Q: What does DFT (r2SCAN) give for KSn2Br5 in I4/mcm?
A: The mh* (harmonic average over directions) is 1.462 m_e.